Calculated properties

hexagonal K$_3$SmGa$_3$B$_{12}$S$_{12}$I (space group No. 182) by r2SCAN => valence-band hole effective mass within the ab plane 5.1 m_0, hole mass parallel to the c-axis 2.1 m_0
monoclinic intermetallic CsRb$_3$Mg$_2$Pb$_2$ (space group No. 6) by r2SCAN => hole effective mass m$_h$* at 11° to the [10−1] axis 0.92 m_0, m*$_h$,b 2.3 m_0, hole effective mass m$_h$* at 12° to the [101] axis 4.8 m_0
triclinic ZnGaAlTeSe$_3$ (space group No. 1) by r2SCAN+rVV10 => hole effective mass m$_h$* at 6° to the [11−1] axis 0.23 m_0, hole effective mass m$_h$* at 10° to the [111] axis 1.7 m_0, hole effective mass m$_h$* at 9° to the [1−10] axis 3.5 m_0
PbB2S4 (space group Cccm) by r2SCAN => hole effective mass along [100] 0.42 m_0, hole mass parallel to the c-axis 0.49 m_0, m*$_h$,b 2.7 m_0
monoclinic Ba$_2$PdUO$_6$ (barium palladium uranium oxide) (space group No. 12) by r2SCAN => m$_h$* (4° from c) 1.4 m_0, m*$_h$,b 2.1 m_0, valence-band hole effective mass at an angle of 4° to the reciprocal axis a* 3.1 m_0
monoclinic MnScF$_7$ (manganese scandium fluoride) (space group No. 4) by r2SCAN+U => m*$_h$,b 4.0 m_0
trigonal BaCaMgF$_6$ (barium calcium magnesium fluoride) (space group No. 163) by r2SCAN => valence-band hole effective mass within the ab plane 13 m_0, hole mass parallel to the c-axis 9.4 m_0
monoclinic SrFeOS (space group No. 11) by r2SCAN => m*$_h$,b 2.9 m_0, m$_h$* (6° from c) 43 m_0